First-principles data

PBEsol run on Pt2Au3Ag2(100) (space group C2/m), t_film = 9.5 Å finished: surface formation energy = 1.48 J/m²
r2SCAN run on ordered Hf0.7Zr0.3(100) (space group Immm), t_film = 9.6 Å finished: surface formation energy = 1.77 J/m²
PBEsol run on NiAs-type BaO(11-20) (space group P63/mmc), t_film = 11.2 Å finished: surface formation energy = 0.60 J/m²
r2SCAN run on Ag2CuAl4(010) (space group Imm2), t_film = 7.7 Å (remark: doubtful: the cells may differ in a second way, such as a distortion that only some of them made, so their differences needn't come from the stated change) finished: surface formation energy = 1.05 J/m²
r²SCAN+D3(BJ)+SOC run on ordered Hf0.5Ti1.5BiP(11-20) (space group P3m1), t_film = 3.7 Å (remark: doubtful: it includes the strain energy of another functional's geometry) finished: surface formation energy = 1.25 J/m²
PET-OMAD-S (machine-learned potential) run on Y5Ir4In (space group P4/mmm), (110) surface, 9.4 Å film finished: surface formation energy = 1.25 J/m²
PBEsol run on Sc2SbTe(11-20) (space group P63/mmc), t_film = 8.2 Å finished: surface formation energy = 0.98 J/m²
HSEsol run on Mg5Zn4(100) (space group I4/mmm), t_film = 13.1 Å (remark: doubtful: it includes the strain energy of another functional's geometry) finished: surface formation energy = 0.81 J/m²
BEEF-vdW run on BaMnFeP2 (space group I-4m2), (100) surface, 7.6 Å film (remark: doubtful: it includes the strain energy of another functional's geometry) finished: surface formation energy = 1.14 J/m²
HSE06 run on ordered MgSe0.8Te0.2(100) (space group I-4m2), t_film = 4.3 Å finished: surface formation energy = 0.38 J/m²
PBEsol run on Ti2VSi2(100) (space group P4/mbm), t_film = 6.4 Å finished: surface formation energy = 2.85 J/m²
r2SCAN run on Mn2FeAl3(101) (space group P4/mmm), t_film = 8.1 Å (remark: doubtful: it includes the strain energy of another functional's geometry) finished: surface formation energy = 1.82 J/m²
PBEsol run on PtNiF2 (space group R-3m), (11-20) surface, 8.4 Å film finished: surface formation energy = 0.69 J/m²
PET-OMat-S (machine-learned potential) run on Y5PdCu4(101) (space group P4/mmm), t_film = 10.1 Å finished: surface formation energy = 1.14 J/m²
PBEsol run on BaPt4B4 (space group I4/m), (001) surface, 5.3 Å film finished: surface formation energy = 1.54 J/m²
PBEsol+SOC run on NdAl2Ge2(11-20) (space group P-3m1), t_film = 4.2 Å finished: surface formation energy = 1.01 J/m²
r2SCAN run on Ta4AlSi (space group I422), (100) surface, 9.3 Å film finished: surface formation energy = 3.10 J/m²
PBEsol run on ScZr2Bi(001) (space group Cmcm), t_film = 8.5 Å finished: surface formation energy = 1.48 J/m²
PBEsol run on VW3Cr4 (space group P4/mmm), (110) surface, 10.5 Å film finished: surface formation energy = 3.48 J/m²
r2SCAN run on Co8Si(110) (space group I4/mmm), t_film = 10.4 Å finished: surface formation energy = 2.48 J/m²
PET-MAD-S 1.6 (machine-learned potential) run on LaSe2 (space group Immm), (100) surface, 8.6 Å film finished: surface formation energy = 0.69 J/m²
PBEsol run on Hf4IrAu(110) (space group P4/mmm), t_film = 4.6 Å finished: surface formation energy = 1.97 J/m²
HSE06 run on RbPS3 (space group Immm), (110) surface, 10.7 Å film finished: surface formation energy = 0.06 J/m²
PBEsol run on Zr6NbRh5 (space group Immm), (001) surface, 13.7 Å film finished: surface formation energy = 1.75 J/m²